| Crystal | Space group | Case | Method | Remark | Result |
|---|---|---|---|---|---|
| HfZrO4 | Pc | complex formed by Y on the Zr site and Ta on the Hf site, polar orthorhombic phase, Hf and Zr in alternate (001) planes, charge +1, spin 1/2, about C1 symmetry, nucleus: Hf with 7 O at 2.05 to 2.21 Å, 2.16 Å from the atom with the most spin | DD-PBE0 on HSE06 geometries | a lower, rearranged state exists | integrated spin magnetization in the atom's Voronoi volume -0.017 electrons |
| gas-phase protolysis Pt(CH3)3Cp + HI → Pt(CH3)3I + CpH | - | - | transition-state theory with Eckart tunneling on PBE0-D3(BJ)//ωB97X-D3(BJ) | the same calculation in ωB97M-V missed its lab check on rates | log10(k∞/cm³ molecule⁻¹ s⁻¹) at 100 °C -22.2; log10(k∞/cm³ molecule⁻¹ s⁻¹) at 200 °C -20.5; log10(k∞/cm³ molecule⁻¹ s⁻¹) at 300 °C -19.4; log10(k∞/cm³ molecule⁻¹ s⁻¹) at 400 °C -18.5 |
| SiIOC(CH3)(CHC(CH3)(O))* → acac* + SiI* step on NiSi(010) (Ni/Si termination, axes b < a < c) | - | acac: acetylacetonate | RPBE//rev-vdW-DF2 | - | reaction barrier measured from the adsorbed reactant 0.01 eV |
| a-In-Zn-O (cation ratio In:Zn = 2:1) | - | O atom (bonded to 3 In and 1 Zn; 3.23 Å from the defect) at an O vacancy (charge +2; the missing O was bonded to 3 In; nearest metals In at 1.9 Å, In at 2.2 Å, In at 2.5 Å, In at 3.0 Å and In at 3.2 Å) | LAK on r²SCAN geometries | such values missed their lab check; a learned potential made the glass | ¹⁷O quadrupolar coupling constant C_Q -3.53 MHz |
| rock-salt PbSe | Fm-3m | Pt on the Pb site, in the growth that favours it most, with chemical potentials relative to the elements of -0.2 eV for Pt and -0.77 eV for Pb | r²SCAN+rVV10 with HSE06 band edges | a lower state may be missing; not checked against measurements | defect formation energy at the valence band maximum (q = +2) 1.39 eV; defect formation energy at the valence band maximum (q = +1) 1.64 eV |
| InGaZnO4 | P2/m | N on O's site next to N on O's site, Ga and Zn ordered in rows, charge +1, spin 1/2, on the O site with 2 Ga and 2 Zn at a mean 1.99 Å and the O site with 2 Ga and 2 Zn at a mean 1.99 Å, about C2h symmetry, nucleus: In with 6 O at 2.17 to 2.22 Å, 5.34 Å from the atom with the most spin, mean of 4 alike | DD-PBE0 on HSE06 geometries | - | indium-115 quadrupole coupling constant eQV_zz/h 135 MHz; integrated spin magnetization in the atom's Voronoi volume 0.000 electrons |
| Mo (bcc) grain boundary (Σ3, twist, (110) plane) with Y solute | - | most stable site, one solute atom per 0.84 nm² | r2SCAN meta-GGA | - | shortest Y-Mo distance from the solute 2.75 Å; net Bader charge of the Y solute 1.24 e; Voronoi volume of the Y solute 17.4 Å³ |
| Ia-3 In2O3 with 9.5×10²⁰ Pb atoms/cm³ occupying 3.12% of the In positions | - | periodic array of neutral dopants, site beside 6 O, at the undoped r2SCAN lattice, site symmetry 2 | r2SCAN meta-GGA | not checked against measurements; another form is close in energy, and other methods may prefer it | average Pb nearest-neighbor distance 2.248 Å; shortest bond length around Pb 2.189 Å; longest first-neighbour distance around the lead atom 2.293 Å; Pb offset from the regular lattice position 0.02 Å; avg. NN bond length of the replaced host atom (undoped) 2.189 Å; mean linear strain ε_lin if the fixed-cell constraint were released 0.258 % |
| gaseous In(NH2)(NHtBu)2 | - | name: amidobis(tert-butylamido)indium | ωB97M-V//ωB97X-D3(BJ) | - | In 5p contribution to the orbital occupied by the extra electron at the optimized anion geometry 38 %; In 5s contribution to the orbital occupied by the extra electron at the optimized anion geometry 25 %; N 2p contribution to the orbital occupied by the extra electron at the optimized anion geometry 24 %; contribution from outside the free atoms' occupied shells to the extra electron's orbital in the optimised anion 6 %; rms radius of the anion orbital holding the extra electron after geometry relaxation 2.3 Å |
| AlN(0001) with 0.75 ML OH and 0.25 ML H2O together capping every top Al atom | - | surface O atom (bonded to 2 H and Al; donating an H bond to F, donating an H bond to O; level with the adsorbate-free surface's top heavy atom) beside reacted HF (split into F (with no bond to the surface) and H (on O)), coverage 1.00 per nm² | r²SCAN+rVV10 | the slab has an unscreened polarization field; the surface is metastable, as it has a lower form; other products may be lower | shortest O–H bond 1.01 Å; maximum O–H bond length 1.06 Å; bonded O–Al distance 1.82 Å; hydrogen-bond distance from the donated H to the O acceptor 1.64 Å; hydrogen-bond distance from the donated H to the F acceptor 1.33 Å |
| polar orthorhombic (Pca21) Hf0.5Zr0.5O2 with C on 1.56% of the anion sites and compensating vacancies on 1.56% of the O sites | - | stress-free, one quasi-random Hf16Zr16CO62 cell, uniform polarization reversal through the tetragonal structure | HSE06 on r²SCAN+rVV10 geometries | - | computed energy gap (at the transition state) 3.98 eV |
| the reaction SiH3CH3* → SiH2CH3* + H* on Si-terminated NiSi2(111) precovered with 7.8 CO per nm² | - | 1.15 nm² cell | harmonic transition-state theory on RPBE//rev-vdW-DF2 | the layer has a lower arrangement that the search missed; the surface itself rearranges; the layer is metastable | log10 of the reactive sticking probability at 300 °C, assuming no blocking by the layer -13.9 |
| amorphous mixed oxide of indium, gallium and zinc in the atomic proportions 3:1:1 | - | O atom (bonded to 1 In, 1 Ga and 1 Zn; 3.11 Å from the defect) at an O vacancy holding one H (charge -1; as H on metal; the missing O was bonded to 2 In and 2 Zn; nearest metals Zn at 1.7 Å, Zn at 1.9 Å, In at 2.4 Å, Zn at 2.5 Å and Ga at 3.2 Å) | LAK on r²SCAN geometries | such values missed their lab check; a learned potential made the glass; it may ionize in a larger cell; metals trap two of the electrons, and in HSE06 such forms are almost never as stable as charge +1; includes a lasting rearrangement of the glass | ¹⁷O quadrupolar coupling constant C_Q 3.67 MHz |
| MoSi2 | I4/mmm | free-standing 1.13 nm thick (110) film, 5 atomic layers, with 5.6 Cl atoms/nm² adsorbed in an ordered layer on the top face | RPBE on rescaled r²SCAN geometries | not checked against measurements | adsorption energy per Cl atom relative to ½ Cl2 (negative = bound, no ZPE) -1.73 eV |
| reaction 31 Ni(EtCp)2(g) + 12 SiHCl3(g) + 167 H2(g) → Ni31Si12(s) + 217 C2H4(g) + 36 HCl(g) | - | - | RPBE//rev-vdW-DF2 | this method missed its lab check, putting depositions too far uphill | E_elec(products) − E_elec(reactants) 4.95 eV; reaction Gibbs energy at 200 °C with all gaseous species at partial pressures of 1 bar -36.67 eV; reaction Gibbs energy at 300 °C with all gaseous species at partial pressures of 1 bar -48.48 eV; reaction Gibbs energy at 400 °C with all gaseous species at partial pressures of 1 bar -59.55 eV |
| near-interface V_Si decorated with H at the Si4O5N2–Si(001) interface | - | 1.0 Å into the Si from interface 1 | HSE06 hybrid DFT | one site in one model; a nearby site is lower; a lower state of another sort isn't counted; the defect moves or rebonds away from this site; not checked against measurements | binding energy of H relative to a free H atom (positive if bound), charge state -1 before and after binding 3.55 eV |
| Cu at the coincidence interface of Mo(110) with N-terminated wurtzite AlN(000-1) | - | one solute atom per 0.84 nm², matched at 6:5 surface cells, rotated by 19.5°, AlN strained by 1.4% and -0.6% | r2SCAN meta-GGA | this method missed its lab check; an idealized interface, with no sites tried inside the AlN; includes a transfer of charge that parted faces wouldn't have | solute-induced change in the work of separation per solute atom in the Rice-Wang model, solute on the AlN side after fracture (negative = embrittling) -0.36 eV; W_sep(segregated) − W_sep(clean) per unit area, solute on the AlN fracture surface -0.07 J/m² |
| SiH2I2 adsorbed on Si-terminated CoSi2(111) precovered with 9.0 Cl per nm² | - | 1.12 nm² cell | r²SCAN+rVV10//rev-vdW-DF2 | the same calculation in rev-vdW-DF2 missed its lab check on clean surfaces; the surface itself rearranges; may include a further rebuilding of the surface | ΔE_ads (negative for stable adsorption) -0.40 eV; change in adsorbate binding energy from the clean surface (positive = weakened, negative = strengthened) 0.13 eV |
| substitutional Al on an Ga site near the amorphous Al2O3/amorphous InGaZnO4 interface | - | 2.2 Å into the amorphous InGaZnO4 from interface 1, at a site bonded to 5 O | HISS | one site in one model; includes a wider rearrangement of the stack; involves a charge at which the stack's own anions bond to each other; the same calculation in HSE06 missed its lab check | effective correlation energy U_eff at charge state +1 -1.03 eV |
| rearranged form of amorphous HfO2 with F | - | recoil ejection of O from the surface, kick along the outward normal to the O atom, which has 2 O-Hf bonds to the surface and lies 2.49 Å below the highest atom, 1.19 nm² cell at 0 K | RPBE on r²SCAN geometries | not checked against measurements; a learned potential made the glass | energy required to fully detach neutral O without re-optimisation of any atomic positions 9.55 eV |
| interstitial In near the interface of amorphous HfO2 on amorphous InGaZn4O7 | - | 0.4 Å into the amorphous HfO2 from interface 1, bonded to 4 O at charge +3, bonded to 3 O at charge +1, Fermi level at the VBM of amorphous InGaZn4O7, against tetragonal In | HISS | one site in one model; includes a wider rearrangement of the stack; not converged with the cell's size; its depth differs with its charge; a hybrid's energy for a metal is a doubtful reference; not checked against measurements | defect formation energy in charge state +3 -8.77 eV |
| ZnSe | - | Cu on the Zn site, charge -1, atom: Zn with 4 Se at 2.42 to 2.47 Å, 4.0 Å from the defect | r²SCAN ΔSCF | such values missed their lab check, which had only other elements | change in zinc 2p binding energy from its perfect-crystal value -0.41 eV; initial-state component of the zinc 2p XPS chemical shift, referenced to the defect-free host -0.39 eV; core-hole screening component of the zinc 2p XPS chemical shift vs. the defect-free crystal -0.02 eV |
| cubic Y2O3 | Ia-3 | N on O's site next to interstitial H, charge +1, spin 1/2, about C1 symmetry, nucleus: O with 4 Y at 2.19 to 2.31 Å, 4.55 Å from the atom with the most spin | HSE06 hybrid DFT | this charge is never the stable one | isotropic hyperfine parameter a for ¹⁷O -4.28 MHz; axial component of the ¹⁷O hyperfine tensor, (A∥ − A_iso)/2 -4.29 MHz; ¹⁷O NQCC -0.83 MHz; η_EFG 0.39; integrated spin magnetization in the atom's Voronoi volume 0.025 electrons; local s-channel spin population (PAW-sphere projection) 0.001 electrons |
| Al2SbAs | P-4m2 | Pd at an interstitial site, an ordered alloy | HSE06 hybrid DFT | - | nearest-neighbour distance dNN of Pd (neighbour: Al), charge +1 2.64 Å; nearest-neighbour distance dNN of Pd (neighbour: Al), charge 0 2.50 Å |